| Formula | Space group | Functional | Energy relative to the Cc structure [meV/atom] |
|---|---|---|---|
| alpha-cristobalite SiO2 | P41212 | MACE-MPA-0 (machine-learned potential) | -0.29 |